| formula | space group | system | theory | remark | result |
|---|---|---|---|---|---|
| 3R-molybdenum disulfide | R3m, no. 160 | Ba_Mo defect | r2SCAN+rVV10 | this charge state isn't settled | shortest Ba–S separation, defect charge -3 2.72 angstrom; Ba dopant offset from the lattice site at q = -3 0.48 angstrom |
| fluorinated rutile SnO2(110) surface with F coverage of 9.3 nm⁻² | - | reaction Sn* + 4 F* + 2 NMe3(g) → Sn vacancy + SnF4(NMe3)2(g) at a top Sn atom (originally bonded to 5 O and 1 F), 1.29 nm² surface cell | ωB97M-V//r2SCAN+rVV10 | not checked against measurements; sensitive to the slab's thickness | overall reaction energy, normalised to the number of atoms removed 3.05 eV |